DFT results

* As2CaCu2Mg [P-3m1]: DFT (r2SCAN) formation energy per atom -0.68 eV atom⁻¹
* IrPtSbSiSn [Pc], NSP calculation: r2SCAN+rVV10 formation energy per atom -0.55 eV atom⁻¹